## half-Heusler RuTaSb
PET-MAD-S 1.6+D3(BJ) (machine-learned potential) results
volume per atom: 19.1 Å³/atom

## tetragonal YBaSe2F (P4/mmm), -1% biaxial strain in the (001) plane
BEEF-vdW results
energy difference ΔE with respect to the unstrained lattice: 2.584 meV/atom
average in-plane stress (tensile positive): -1.429 GPa

## hexagonal InZnTi4O2 (P-6m2), +2.4% biaxial strain in the (10-10) plane
rev-vdW-DF2 results
volume per atom: 14.0 Å³/atom

## beta-AlLi (Fd-3m), +2.25% biaxial strain in the (110) plane
PET-MAD-S 1.6 (machine-learned potential) results
volume per atom: 16.5 Å³/atom